PBEsol run on Bi2CaSrB2S8 in Cm (remark: doubtful: two programs disagree under PBEsol) finished: theoretical electronic band gap = 1.40 eV
HSE06 run on Ca3GeS4 in Pmm2 finished: theoretical electronic band gap = 1.62 eV